According to r2SCAN+rVV10, Ba4Cl5F3 [Pm] (remark: doubtful) has a direction-averaged hole mass m<sub>h</sub> (harmonic mean) of 2.874 m0.